DFT results

Q: What does BEEF-vdW give for CaLuCuS₃ [Cmcm] (in the CaScCuS₃ lattice)?
A: The theoretical bandgap is 1.45 eV.